Calculated properties

* dissociation of Mo(CO)6* into Mo(CO)5* and CO* on the Mo(110) surface precovered with CO at 9.1 nm⁻², supercell area of 1.75 nm²: harmonic transition-state theory on RPBE//rev-vdW-DF2 (remark: may be too fast, as any rise to the separated fragments isn't counted; the reactant is unbound in this method, so this means little) log10 k_fwd (s⁻¹) at 200 °C 8.1, log10 k_fwd (s⁻¹) at 300 °C 9.0, log10 k_fwd (s⁻¹) at 400 °C 9.7
* reaction Cu(hfac)(vtms)* + H* → Cu(vtms)* + Hhfac* on Al-terminated θ-CuAl2(001), Hhfac: hexafluoroacetylacetone (enol), hfac: hexafluoroacetylacetonate, vtms: vinyltrimethylsilane, SiC5H12: harmonic transition-state theory on RPBE//rev-vdW-DF2 (remark: only an estimate, as no saddle converged) lg(kf/s⁻¹) at 200 °C, site-normalised, unit coverages 3.0, lg(kf/s⁻¹) at 300 °C, site-normalised, unit coverages 4.8, lg(kf/s⁻¹) at 400 °C, site-normalised, unit coverages 6.0, log10 of the backward rate constant in site⁻¹ s⁻¹ at 300 °C and unit coverages 2.3
* the reaction Ru(C6H6)(chd)* → Ru(C6H6)* + chd* on Ru(0001) precovered with 5.0 O per nm², 1.59 nm² cell, chd: 1,3-cyclohexadiene: harmonic transition-state theory on r²SCAN+rVV10//rev-vdW-DF2 (remark: the same calculation in rev-vdW-DF2 missed its lab check on clean surfaces' barriers; the path may rise further; only an estimate, as no saddle converged; may be too fast, as any rise to the separated fragments isn't counted) log10 k_fwd (s⁻¹) at 200 °C 0.2, log10 k_fwd (s⁻¹) at 300 °C 2.3, log10 k_fwd (s⁻¹) at 400 °C 3.7
* decomposition of surface-bound AlHBr to surface-bound AlH and bromine adatom on W(110): harmonic transition-state theory on r²SCAN+rVV10//rev-vdW-DF2 (remark: the same calculation in rev-vdW-DF2 missed its lab check on barriers) log10 k_fwd (s⁻¹) at 200 °C 8.7, log10 k_fwd (s⁻¹) at 300 °C 9.3, log10 k_fwd (s⁻¹) at 400 °C 9.7, log10 of the backward rate constant in site⁻¹ s⁻¹ at 300 °C and unit coverages 7.8
* elementary step C2H5* + * → CH3* + CH2* on Si-terminated CoSi2(111): harmonic transition-state theory on optB88-vdW//rev-vdW-DF2 (remark: the same calculation in rev-vdW-DF2 missed its lab check on barriers) log10 k_fwd (s⁻¹) at 200 °C -6.0, log10 k_fwd (s⁻¹) at 300 °C -2.8, log10 k_fwd (s⁻¹) at 400 °C -0.5, log10 of the backward rate constant in site⁻¹ s⁻¹ at 300 °C and unit coverages -1.5
* reaction HiPr-amd* → iPr-amd* + H* on Ni-terminated δ-Ni2Si(100) (axes b < a < c), HiPr-amd: N,N'-diisopropylacetamidine, iPr-amd: N,N'-diisopropylacetamidinate: harmonic transition-state theory on rev-vdW-DF2 (remark: this method missed its lab check on barriers) log10 k_fwd (s⁻¹) at 200 °C 3.3, log10 k_fwd (s⁻¹) at 300 °C 5.1, log10 k_fwd (s⁻¹) at 400 °C 6.4, log10 of the backward rate constant in site⁻¹ s⁻¹ at 300 °C and unit coverages 3.8, log10 of the reaction probability per gas-surface collision at 300 °C 0.0
* reaction Zn(Me-amd)(C2H5)* → Zn(Me-amd)* + C2H5* on Ir(111), Me-amd: N,N'-dimethylacetamidinate: harmonic transition-state theory on RPBE//rev-vdW-DF2 (remark: an earlier saddle may be higher) log10 k_fwd (s⁻¹) at 200 °C 7.2, log10 k_fwd (s⁻¹) at 300 °C 8.1, log10 k_fwd (s⁻¹) at 400 °C 8.8, log10 of the backward rate constant in site⁻¹ s⁻¹ at 300 °C and unit coverages 3.7, log10 of the reaction probability per gas-surface collision at 300 °C -9.1
* bond cleavage in adsorbed SiH2Br yielding SiH2* + Br* on the Mo/Si termination of tetragonal MoSi2(110): harmonic transition-state theory on RPBE//rev-vdW-DF2 log10 k_fwd (s⁻¹) at 200 °C 11.1, log10 k_fwd (s⁻¹) at 300 °C 11.4, log10 k_fwd (s⁻¹) at 400 °C 11.6, log10 of the backward rate constant in site⁻¹ s⁻¹ at 300 °C and unit coverages 7.3
* reaction C2* → 2 C* on Sc/Si-terminated ScSi(010) (axes c < a < b): harmonic transition-state theory on rev-vdW-DF2 (remark: this method missed its lab check on barriers) log10 k_fwd (s⁻¹) at 200 °C -14.0, log10 k_fwd (s⁻¹) at 300 °C -9.3, log10 k_fwd (s⁻¹) at 400 °C -6.0, log10 of the backward rate constant in site⁻¹ s⁻¹ at 300 °C and unit coverages 2.4
* CC(CF3)O* → CF3CO* + C* on Rh(111): harmonic transition-state theory on rev-vdW-DF2 (remark: this method missed its lab check on barriers) log10 k_fwd (s⁻¹) at 200 °C 5.9, log10 k_fwd (s⁻¹) at 300 °C 7.2, log10 k_fwd (s⁻¹) at 400 °C 8.1, log10 of the backward rate constant in site⁻¹ s⁻¹ at 300 °C and unit coverages 5.9
* elementary step SiBrI2* → SiBrI* + I* over the silicon-terminated (021) facet of C49-phase TiSi2 (axis convention a < c < b): harmonic transition-state theory on optB88-vdW//rev-vdW-DF2 (remark: the same calculation in rev-vdW-DF2 missed its lab check on barriers; the surface itself rearranges; an adsorbate has partly split; further bonds break past the saddle) log10 k_fwd (s⁻¹) at 200 °C 11.5, log10 k_fwd (s⁻¹) at 300 °C 11.7, log10 k_fwd (s⁻¹) at 400 °C 11.8
* the reaction CHOH* → COH* + H* on Ni/Si-terminated NiSi(111): harmonic transition-state theory on optB88-vdW//rev-vdW-DF2 (remark: the same calculation in rev-vdW-DF2 missed its lab check on barriers) log10 k_fwd (s⁻¹) at 200 °C 4.3, log10 k_fwd (s⁻¹) at 300 °C 5.9, log10 k_fwd (s⁻¹) at 400 °C 7.1, log10 of the backward rate constant in site⁻¹ s⁻¹ at 300 °C and unit coverages 6.0
* the reaction C2H5* → C2H4* + H* on Al/Ni-terminated NiAl(110) precovered with 4.3 CN per nm², 0.94 nm² cell: harmonic transition-state theory on r²SCAN+rVV10//rev-vdW-DF2 (remark: the same calculation in rev-vdW-DF2 missed its lab check on clean surfaces' barriers; the search may have missed a lower arrangement of the layer) log10 k_fwd (s⁻¹) at 200 °C 5.6, log10 k_fwd (s⁻¹) at 300 °C 6.8, log10 k_fwd (s⁻¹) at 400 °C 7.7, log10 of the backward rate constant in site⁻¹ s⁻¹ at 300 °C and unit coverages 6.8
* reaction Al(Me-amd)(C2H5)2* → Al(Me-amd)(C2H5)* + C2H5* on Al-terminated RuAl(100), Me-amd: N,N'-dimethylacetamidinate: harmonic transition-state theory on optB88-vdW//rev-vdW-DF2 (remark: the same calculation in rev-vdW-DF2 missed its lab check on barriers) log10 k_fwd (s⁻¹) at 200 °C 6.8, log10 k_fwd (s⁻¹) at 300 °C 7.7, log10 k_fwd (s⁻¹) at 400 °C 8.4, log10 of the backward rate constant in site⁻¹ s⁻¹ at 300 °C and unit coverages 5.4, log10 of the reaction probability per gas-surface collision at 300 °C 0.0
* the reaction AlH* → Al* + H* on Al/Rh-terminated RhAl(110): harmonic transition-state theory on RPBE//rev-vdW-DF2 log10 k_fwd (s⁻¹) at 200 °C 8.3, log10 k_fwd (s⁻¹) at 300 °C 9.2, log10 k_fwd (s⁻¹) at 400 °C 9.8, log10 of the backward rate constant in site⁻¹ s⁻¹ at 300 °C and unit coverages 10.4
* the reaction Ta(CH3O)3(NH)* → Ta(CH3O)3* + NH* on N-terminated ε-TaN(10-11): harmonic transition-state theory on r²SCAN+rVV10//rev-vdW-DF2 (remark: the same calculation in rev-vdW-DF2 missed its lab check on barriers; the saddle has no imaginary mode on a rigid slab) log10 k_fwd (s⁻¹) at 200 °C 7.4, log10 k_fwd (s⁻¹) at 300 °C 8.4, log10 k_fwd (s⁻¹) at 400 °C 9.2, log10 of the backward rate constant in site⁻¹ s⁻¹ at 300 °C and unit coverages 7.4
* surface step cyclo[CH(SiI2)CHCHCHCH]* → (Cp)* + SiI2* on the Ru/Si-terminated CsCl-type RuSi(110) surface: harmonic transition-state theory on rev-vdW-DF2 (remark: this method missed its lab check on barriers) log10 k_fwd (s⁻¹) at 200 °C 4.6, log10 k_fwd (s⁻¹) at 300 °C 6.3, log10 k_fwd (s⁻¹) at 400 °C 7.5, log10 of the backward rate constant in site⁻¹ s⁻¹ at 300 °C and unit coverages 9.7
* the reaction CH3N(CH2)CH2C(CH2)O* → CH2C(CH2)O* + CH3NCH2* on Cu(111): harmonic transition-state theory on rev-vdW-DF2 (remark: this method missed its lab check on barriers) log10 k_fwd (s⁻¹) at 200 °C 2.4, log10 k_fwd (s⁻¹) at 300 °C 4.5, log10 k_fwd (s⁻¹) at 400 °C 5.9, log10 of the backward rate constant in site⁻¹ s⁻¹ at 300 °C and unit coverages 2.2
* SiClN(CH3)2* → N(CH3)2* + SiCl* on Co/Si-terminated CoSi(100): harmonic transition-state theory on rev-vdW-DF2 (remark: this method missed its lab check on barriers) log10 k_fwd (s⁻¹) at 200 °C 3.9, log10 k_fwd (s⁻¹) at 300 °C 5.5, log10 k_fwd (s⁻¹) at 400 °C 6.7, log10 of the backward rate constant in site⁻¹ s⁻¹ at 300 °C and unit coverages 6.3
* the reaction CHOH* → COH* + H* on Al-terminated Al3Ti(110): harmonic transition-state theory on rev-vdW-DF2 (remark: this method missed its lab check on barriers) log10 k_fwd (s⁻¹) at 200 °C 9.4, log10 k_fwd (s⁻¹) at 300 °C 10.0, log10 k_fwd (s⁻¹) at 400 °C 10.5, log10 of the backward rate constant in site⁻¹ s⁻¹ at 300 °C and unit coverages 10.3
* Al(C2H5)Br* → AlBr* + C2H5* on Al/Sc-terminated Al3Sc(111): harmonic transition-state theory on RPBE//rev-vdW-DF2 log10 k_fwd (s⁻¹) at 200 °C -1.3, log10 k_fwd (s⁻¹) at 300 °C 0.9, log10 k_fwd (s⁻¹) at 400 °C 2.5, log10 of the backward rate constant in site⁻¹ s⁻¹ at 300 °C and unit coverages 5.2
* scission of SiFN(CH3)2* into SiN(CH3)2* and F* on the (011) face of IrSi terminated by Si (axes b < a < c): harmonic transition-state theory on optB88-vdW//rev-vdW-DF2 (remark: the same calculation in rev-vdW-DF2 missed its lab check on barriers) log10 k_fwd (s⁻¹) at 200 °C 4.5, log10 k_fwd (s⁻¹) at 300 °C 6.2, log10 k_fwd (s⁻¹) at 400 °C 7.3, log10 of the backward rate constant in site⁻¹ s⁻¹ at 300 °C and unit coverages 9.1
* decomposition of surface-bound CH3CH to surface-bound CH2CH and hydrogen adatom on Co(0001): harmonic transition-state theory on rev-vdW-DF2 (remark: this method missed its lab check on barriers) log10 k_fwd (s⁻¹) at 200 °C 9.4, log10 k_fwd (s⁻¹) at 300 °C 9.9, log10 k_fwd (s⁻¹) at 400 °C 10.3, log10 of the backward rate constant in site⁻¹ s⁻¹ at 300 °C and unit coverages 8.4
* SiH2N(CH3)2* → N(CH3)2* + SiH2* reaction on silicon-terminated MnP-type RhSi(011) (axes b < a < c): harmonic transition-state theory on optB88-vdW//rev-vdW-DF2 (remark: the same calculation in rev-vdW-DF2 missed its lab check on barriers) log10 k_fwd (s⁻¹) at 200 °C 7.9, log10 k_fwd (s⁻¹) at 300 °C 8.9, log10 k_fwd (s⁻¹) at 400 °C 9.6, log10 of the backward rate constant in site⁻¹ s⁻¹ at 300 °C and unit coverages 11.2